{"compound": "CoPd3", "space_group": "P4/mmm", "method": "r2SCAN meta-GGA", "mean Bader charge (Co) [e]": 0.49, "mean Bader charge (Pd) [e]": -0.16}
{"compound": "Pr6Ti2O6S7", "space_group": "P21/m", "method": "r2SCAN meta-GGA", "electron effective mass [electron masses]": 1.00}
{"compound": "TiTa5Nb4", "space_group": "C2/m", "method": "r2SCAN meta-GGA", "bulk modulus [GPa]": 182}
{"compound": "ordered Ba0.75Sr0.25Al2", "space_group": "R3m", "method": "r2SCAN meta-GGA", "states at the Fermi level [per eV per atom]": 0.49}
{"compound": "AuScAs2O7", "space_group": "C2", "method": "r2SCAN shifted to the HSE06 gap + SOC", "onset of direct absorption at 1 per μm [eV]": 3.56, "calculated onset above band gap [eV]": 0.60, "onset of direct absorption at 10 per μm [eV]": 4.73, "direct absorption at 589 nm [per μm]": 0.00, "efficiency of an ideal solar cell 0.5 μm thick by direct absorption [%]": 1.0}
{"compound": "BaMgZn2Ga", "space_group": "Imm2", "method": "r2SCAN meta-GGA", "states at the Fermi level per eV per atom of its element (Ba 5d)": 0.93, "states at the Fermi level per eV per atom of its element (Zn 3d)": 0.008, "states at the Fermi level per eV per atom of its element (Ga 4s)": 0.044, "states at the Fermi level per eV per atom of its element (Ga 4p)": 0.75}
{"compound": "ScMnRh2", "space_group": "P4/mmm", "method": "r2SCAN meta-GGA", "magnetisation [T]": 0.88, "spin polarisation at Fermi level [%]": 4}
{"compound": "MnS2", "space_group": "P-3m1", "method": "r2SCAN+rVV10", "gap slope with pressure [meV/GPa]": -38.0, "calculated gap slope with log volume [eV]": 1.05, "calculated least direct gap slope with log volume [eV]": 1.10, "log moment slope with log volume": 0.26, "hydrostatic bulk modulus [GPa]": 27.6, "measured": "MnS2 (hauerite, Pa-3): bulk modulus 76 GPa (static compression)"}
{"compound": "Cs6K3AlSb4", "space_group": "P63/mmc", "method": "HSE06 hybrid DFT", "calculated band gap [eV]": 1.42}
{"compound": "RbNaLiBi", "space_group": "R3m", "method": "r2SCAN+rVV10", "field gradient Vzz (Rb) [×10²¹ V/m²]": -4.06, "field gradient's asymmetry (Rb)": 0.00, "quadrupole coupling size (Rb) [MHz]": 13.1, "highest NQR line (Rb) [MHz]": 6.55, "field gradient Vzz (Na) [×10²¹ V/m²]": 1.90, "field gradient's asymmetry (Na)": 0.00}
{"compound": "BaPb2S3", "space_group": "Immm", "method": "r2SCAN+rVV10 shifted to the HSE06 gap", "refractive index at long wavelengths": 2.95, "electronic permittivity": 8.71, "refractive index at 589 nm": 3.47, "birefringence at long wavelengths": 0.193, "birefringence at 589 nm": 0.576, "onset of direct absorption at 1 per μm [eV]": 2.28}
{"compound": "Mg3Ru2ZnSn3", "space_group": "P-62m", "method": "r2SCAN meta-GGA", "remark": "metallic, and in good metals electrons carry most of the heat", "bulk over shear modulus": 2.06, "longitudinal sound speed [km/s]": 4.82, "transverse sound speed [km/s]": 2.62, "mean sound speed [km/s]": 2.92, "Debye temperature [K]": 333, "minimum lattice thermal conductivity [W/(m K)]": 0.82}